crystal, system, functional, remark, mean static electronic polarizability [Å³]
gaseous TiHCl3, name: trichlorohydridotitanium, ωB97M-V without VV10//ωB97X-D3(BJ), not checked against measurements, 11.9
gaseous Ge(hmds), name: (bis(trimethylsilyl)amido)germanium, ωB97M-V without VV10//ωB97X-D3(BJ), not checked against measurements, 24.6
gaseous AsH2(vinyl), name: vinylarsine, ωB97M-V without VV10//ωB97X-D3(BJ), not checked against measurements, 8.85
gaseous AsCl2(SH), name: dichloro(sulfanyl)arsine, ωB97M-V without VV10//ωB97X-D3(BJ), not checked against measurements, 12.3
gaseous Si(CH2tBu)(OMe)3, name: trimethoxy(neopentyl)silane, ωB97M-V without VV10//ωB97X-D3(BJ), not checked against measurements, 19.8
gaseous ScCl2(OEt), name: dichloro(ethoxo)scandium, ωB97M-V without VV10//ωB97X-D3(BJ), not checked against measurements, 13.7
gaseous TaCl4(OH), name: tetrachloro(hydroxo)tantalum, ωB97M-V without VV10//ωB97X-D3(BJ), not checked against measurements, 15.7
gaseous Fe(CO)3(NH3), name: amminetricarbonyliron, ωB97M-V without VV10//ωB97X-D3(BJ), not checked against measurements, 13.7
gaseous GaS, name: gallium monosulfide, ωB97M-V without VV10//ωB97X-D3(BJ), not checked against measurements, 8.72
gaseous B(OiPr)3, name: triisopropoxyborane, ωB97M-V without VV10//ωB97X-D3(BJ), not checked against measurements, 20.7
gaseous Al(CH2SiMe3)Cl2, name: dichloro(trimethylsilylmethyl)aluminium, ωB97M-V without VV10//ωB97X-D3(BJ), not checked against measurements, 18.6
gaseous ZnBr2, name: zinc dibromide, ωB97M-V without VV10//ωB97X-D3(BJ), not checked against measurements, 10.1
gaseous MgCl(NEt2), name: chloro(diethylamido)magnesium, ωB97M-V without VV10//ωB97X-D3(BJ), not checked against measurements, 14.5
gaseous Ge(OEt)3, name: triethoxogermanium, ωB97M-V without VV10//ωB97X-D3(BJ), not checked against measurements, 18.1
gaseous MoS3, name: molybdenum trisulfide, ωB97M-V without VV10//ωB97X-D3(BJ), not checked against measurements, 16.1
gaseous MgCp(SMe), name: (cyclopentadienyl)(methanethiolato)magnesium, ωB97M-V without VV10//ωB97X-D3(BJ), not checked against measurements, 16.3